Simulation summary

1. gas-phase reaction GeH3(OiPr) → GeH3(OH) + propene: transition-state theory on ωB97M(2)//PBE0-D3(BJ) (remark: not checked against measurements) log10 of the first-order rate coefficient at the high-pressure limit, in s⁻¹, at 200 °C -14.9, log10 of the first-order rate coefficient at the high-pressure limit, in s⁻¹, at 300 °C -9.9, log10 of the first-order rate coefficient at the high-pressure limit, in s⁻¹, at 400 °C -6.4